compound, case, method, remark, quadrupole coupling C_Q of ¹⁷O [MHz]
InGaZnO4 in the amorphous state, "O atom (bonded to 1 In, 1 Ga and 1 Zn; to 1 In, 1 Ga and 2 Zn without the defect; 2.39 Å from the defect) at an O vacancy (charge +2; the missing O was bonded to 3 In and 1 Ga; nearest metals In at 2.2 Å, Ga at 2.2 Å, In at 2.4 Å, In at 2.9 Å and Zn at 3.5 Å)", LAK on r2SCAN geometries, such values missed their lab check; a learned potential made the glass, 4.91